Computed values

- Ca2CuZn3Ga4 (space group P-4m2): r²SCAN width of the hyperbolic region 0.00 eV, average imaginary part of the interband relative permittivity (800–2500 nm) 23
- Mg2ZrPt9 (space group P4/mmm): r²SCAN volume-normalised absorption cross-section of a small spherical particle in water over 400–700 nm 9.7 μm²/μm³, volume-normalised absorption cross-section of a small spherical particle in water over 700–1350 nm 5.0 μm²/μm³
- Hf5Bi (space group Cmmm): r²SCAN cell volume per atom 23 A^3/atom
- BaIrIn (space group P21/c): r²SCAN volume-normalised absorption cross-section of a small spherical particle in water over 400–700 nm 21 μm²/μm³, volume-normalised absorption cross-section of a small spherical particle in water over 700–1350 nm 7.4 μm²/μm³
- ordered Sr0.5Ca1.5Pt (space group Pmc21): r²SCAN reflection dip wavelength λ_dip 430 nm, reflectance R(λ_dip) 26 %
- Ca2Zn3Ga2 (space group C2/m): r²SCAN DOS at the Fermi level 0.42 per eV per atom
- K5CuPoO2 (space group P4/mmm): r2SCAN+rVV10 mean Bader effective charge Q_B of K 0.77 e, mean Bader effective charge Q_B of Cu 0.26 e, mean Bader effective charge Q_B of Po -1.47 e, mean Bader effective charge Q_B of O -1.33 e
- K4Os2OCl10 (space group I4/mmm): r2SCAN+rVV10 cell volume per atom 25 A^3/atom